Crystal, Space group, System, Method, Remark, Result
interstitial H near SiO2 on polar Al0.25Ga0.75N faces, -, "1.5 Å into the amorphous SiO2 from interface 1, the metal face, (0001), of Al0.25Ga0.75N against SiO2, bonded to 1 N at charge +1, bonded to 1 Al at charge -1, Fermi level at the VBM of Al0.25Ga0.75N, against H2 molecules", HISS, "one site in one model; the H stays a proton, with its electrons on the stack's own atoms; not checked against measurements", defect formation energy in charge state 0 1.57 eV
gaseous BH(OH), -, name: hydrido(hydroxo)boron, G0W0@ωB97X-D3(BJ)//ωB97X-D3(BJ), not checked against measurements, "vertical ionization energy from occupied level 1 (counted from the HOMO, degenerate levels as one) 8.5 eV; vertical ionization energy from occupied level 2 (counted from the HOMO, degenerate levels as one) 14.2 eV; vertical ionization energy from occupied level 3 (counted from the HOMO, degenerate levels as one) 14.5 eV; vertical ionization energy from occupied level 4 (counted from the HOMO, degenerate levels as one) 15.1 eV; vertical ionization energy from occupied level 5 (counted from the HOMO, degenerate levels as one) 15.2 eV; vertical ionization energy from occupied level 6 (counted from the HOMO, degenerate levels as one) 15.8 eV"
pseudomorphic Si0.5Ge0.5 on Si(001), -, Ge atom (bonded to 3 Si at 2.41 to 2.43 Å; 2.1 Å from the defect's centre; 1.9 Å into the Si0.5Ge0.5 from the interface) at a Si vacancy (charge -2; 0.7 Å into the Si0.5Ge0.5 from the interface) in a stack, PBEsol ΔSCF on HSE06 geometries, atoms' shifts narrowly missed their lab check; one small model of the interface, ΔBE(Ge 2p) vs. the interior average of defect-free Si0.5Ge0.5 -1.09 eV; Ge 2p initial-state shift with respect to the average binding energy in the interior of the Si0.5Ge0.5 without the defect -1.06 eV; final-state contribution to the Ge 2p binding-energy shift relative to the mean line inside defect-free Si0.5Ge0.5 -0.03 eV
(101) surface of α-cristobalite SiO2 with 4.9 Q³ silanols/nm², -, "band of the bend of CH bonded to two C and Ru (the 5th highest in wavenumber of 6 such; 2 modes per cell) at the reacting site after the step O-H* + RuCpEt(CO)2 → O-Ru(C5H5)(CO)2* + C2H6, simulation cell of 1.6 nm²", r2SCAN+rVV10, such values missed their lab check in r2SCAN+rVV10; the product may have lower forms, ω_harm (lowest mode of the band) 938 cm⁻¹; upper end of the band's harmonic frequency range 950 cm⁻¹
a-C:H with 36 at.% H (modeled as C96H54), -, "reaction C=C + HBr → C(Br)-CH of one molecule with one C=C bond, typical C=C bond (1.32 Å) whose attacked C has 3 C neighbours and whose other C has 3 C neighbours angled at 116° and 126° to the bond", PBE0-D3(BJ) on r2SCAN+rVV10 geometries, the same calculation in r2SCAN+rVV10 missed its lab check on reaction energies; the glass is a bond-switching model, "reaction energy ΔE referenced to the isolated molecule and the bare glass, negative if favorable 1.76 eV"
oxidation of the Si-Si bond in the silicon cluster model Si(SiH3)F2-SiH3 by H2O2 in aqueous solution, -, "stepwise oxidation mechanism, 2 additional explicit waters, etchant concentration 1 mol/L", B3LYP-D4/C-PCM, this method missed its lab check, increase in Gibbs energy at 25 °C across the pair of points setting the barrier in ωB97M-V 68.1 kJ mol⁻¹
oxygen vacancy (V_O) close to the interface of gallium-terminated GaAs(001) with HfO2, -, "0.4 Å into the amorphous HfO2 from interface 2, the lower cation-terminated (001) face of GaAs against HfO2, at a site bonded to 2 Ga + 1 Hf", DFT (r2SCAN), one site in one model; one charge is only metastable; the same calculation in HSE06 missed its lab check, energy of the +1/0 transition level relative to the valence-band edge of GaAs -0.44 eV; energy of the 0/-1 transition level relative to the valence-band edge of GaAs 1.45 eV; energy of the 0/-2 transition level relative to the valence-band edge of GaAs 1.41 eV; energy of the -1/-2 transition level relative to the valence-band edge of GaAs 1.37 eV
4H-silicon carbide, -, "pair made of C-site B and Si-site Ge, 4H, Q = +1, S = 1, h-site Si plus cubic (k) C site, pseudo-C1", PBEsol on HSE06 geometries, such values missed their lab check; the ground state is unsure; not corrected for spin contamination; values under 150 MHz may be the supercell's, electron spin dipole-dipole part of the fine-structure parameter D 1730 MHz; unsigned ZFS E value (electron spin dipolar term only) 31 MHz
transition state in the aqueous cleavage of the Si-H bond of Si(SiH3)(OH)2-H (a cluster model of silicon) by acid hydrolysis with H3O⁺, -, "3 further explicit waters, etchant at 1 mol/L, direct path with no adduct; at this point: Si-O forms, Si-H breaks and 2 H transfers", B3LYP-D4/C-PCM, -, "Si-H bond distance (bond to the leaving group) 1.710 Å; magnitude of the imaginary vibrational frequency 851 cm⁻¹; Si···O distance for the bond being formed 1.883 Å; ∠(forming bond, bond to LG) 177 deg"
zircon-type ZrSiO4, -, "O vacancy defect, charge +1, spin 1/2, about Cs symmetry, nucleus: Zr with 7 O at 2.08 to 2.23 Å, 3.13 Å from the atom with the most spin", r2SCAN on HSE06 geometries, this charge is never the stable one; the isotropic part is numerically unsure by about 3 MHz; the isotropic part lacks core polarization; in a test radical the isotropic part was over 25% off the all-electron value, a_iso(⁹¹Zr) 7.11 MHz
the reaction HCOOH* → HCO* + OH* on Mo(110) precovered with 1.8 CH2CHCHCH2 per nm², -, 1.12 nm² cell, rev-vdW-DF2, this method missed its lab check on clean surfaces' barriers; the layer has a lower arrangement that the search missed; any barrier to entering the layer is left out, transition-state energy referenced to the vapor-phase reactant -1.44 eV
isolated Mn adatom on the bare InP(110) surface, -, -, rev-vdW-DF2, "the same calculation in r2SCAN+rVV10 missed its lab check on barriers; the adatom is metastable, as it's lower once it enters or rearranges the surface; it may sink or react before it hops", hopping barrier in the direction with the second-lowest diffusion barrier 1.138 eV
clean Ru(0001) surface, -, "band of the up-and-down vibration of H bonded to three Ru (one mode per cell) at the reacting site after the step H2O → OH* + H* (H2O dissociates at a bond to H), simulation cell of 1.0 nm²", r2SCAN+rVV10, not checked against measurements; the product may have lower forms, per-cell infrared absorption intensity for light polarized normal to the surface 0.3 km/mol
O at the Σ7 (321)[-111] symmetric tilt grain boundary in fcc Ir, -, "substituting for Ir, 3.62 solute atoms per nm²", DFT (r2SCAN), -, closest O-Ir approach 1.98 Å; Q_Bader of solute O -0.80 e; expansion normal to the boundary relative to the clean boundary -0.05 Å
"coherent, periodic (001) multilayer of perovskite-phase SrTiO3 and CaTiO3", -, "1 and 3 cation planes in turn, stress-free, space group Pmc21, pseudocubic axes a ≤ b, single domain at 0 K and fixed strain", DFT (LDA), "the same calculation in r2SCAN+rVV10 missed its lab check; functionals disagree over twofold along one direction; the cell is polar, so this may be a frozen ferroelectric's response; omits the quantum motion that keeps real SrTiO3 non-polar", "smallest principal static dielectric constant εs,min 199; principal static dielectric constant ε2 (ε1 ≤ ε2 ≤ ε3) 211; maximum principal static relative permittivity 340"
clean wz-ZnO(10-10) surface, -, "Si atom (in Cl3Si; bonded to 3 Cl, and to O of the surface) of the adsorbed product of the step Si2Cl6 → SiCl3* + SiCl3* (SiCl3 = trichlorosilyl), areal coverage of 0.75 per square nanometer", PBEsol ΔSCF on r2SCAN+rVV10 geometries, "its lab check passed, but had no case like this; the product may have lower forms", "Si 2p3/2 BE (vs. E_vac of the adsorbate-free surface, one-point calibration to experiment) 108.40 eV"
"one F atom + pristine 1L-MoS2 (1H phase, no substrate)", -, atom at the site where it lands, rev-vdW-DF2 on r2SCAN+rVV10 geometries, -, total spin moment Ms 1 Bohr magnetons
a-InZnO (In:Zn = 1:1), -, "Zn atom (neighbours O at 1.93, 2.00, 2.01 and 2.05 Å; nearest metal Zn at 3.02 Å), quenched structure 6, no defects", r2SCAN ΔSCF, not checked against measurements; a learned potential made the glass, Zn 2p core-level shift (CLS) from the mean Zn binding energy in the pristine film 0.23 eV
Zr (zirconium), "P63/mmc, hexagonal", Y impurity, optB86b-vdW on r2SCAN geometries, the same calculation in r2SCAN missed its lab check on differences between solutes, "equilibrium vacancy-mechanism diffusion activation energy Q, measured from its lowest-energy site 2.63 eV"
Si(110):H (1 H per top Si), -, "etch step Br2(g) → Br (on a further Si) + Br (on the site's own Si), with the surface's Si-Si parted, and Si-H formed (the first reaction of Br2 near the Si-H end group's bond of (*Si)(*SiH)2SiH), in-plane cell area of 1.25 nm²", HSE06-D3(BJ)//r2SCAN+rVV10, r2SCAN+rVV10 missed its lab check on barriers; a lower path may exist; another bond may react more easily, Ea (from the adsorbed state) 0.96 eV; transition-state energy minus the sum of the isolated reactant energies 0.66 eV; reverse activation barrier 1.16 eV
vacant O site near the interface of orthorhombic-phase Hf0.5Zr0.5O2(100) on amorphous Al2O3, -, "z = 3.4 Å into a-Al2O3 (z = 0 at interface 1), bonding neighbors: 3 Al", hybrid DFT (HSE06), one site in one model; a metastable level; this method missed its lab check; includes rebonding, "vertical +1→0 CTL above the VBM of o-Hf0.5Zr0.5O2 5.60 eV; structural relaxation energy after vertical charging, q = +1 to q = 0 1.68 eV; vertical 0→+1 CTL above the VBM of o-Hf0.5Zr0.5O2 1.82 eV; structural relaxation energy after vertical charging, q = 0 to q = +1 2.10 eV; ΔQ = (Σ mi ΔR_i²)^½ between charge states +1 and 0 4.2 amu^½ Å"
bare Pd(111), -, "Cl atom (bonded to 3 Pd of the surface) of the adsorbed product of the step WCl5 → WCl4* + Cl*, coverage 0.95 per nm²", r2SCAN+rVV10, the product may have lower forms, bond length between adsorbate Cl and surface Pd 2.44 Å; z coordinate relative to the highest non-hydrogen atom of the slab without adsorbate 1.8 Å
bare p(2x2) Ge(100) slab with buckled Ge–Ge dimers, -, "band of the Mo-O stretch of O bonded to Mo (one mode per cell) at the reacting site before the step MoO2Cl* → MoO2* + Cl* (earlier: MoO2Cl2 dissociates at its bond to Cl), simulation cell of 1.3 nm²", rev-vdW-DF2, -, mean bond length ⟨r⟩ of the stretching bonds 1.697 Å
RuAl(110) with 1.0 Br per nm² on its terrace, -, "etch step *Ru + *Br → RuBr(g) (the Ru is an adatom, and takes Br from the terrace), 1.00 nm² cell", RPBE//r2SCAN+rVV10, not checked against measurements; its electronic state is in doubt; r2SCAN+rVV10's magnetism here may be an artefact; the open-shell product is less sure, "overall activation energy with desorption included, taken as the largest climb from any state to a later one 4.60 eV"